Crystal  Space group  Functional  Density [g/cm^3]  Energy relative to competing phases [meV atom⁻¹]  Crystal binding energy relative to isolated atoms [eV atom⁻¹]
K<sub>2</sub>AgAs  Cmcm  DFT (PBE)  3.51  -34  2.22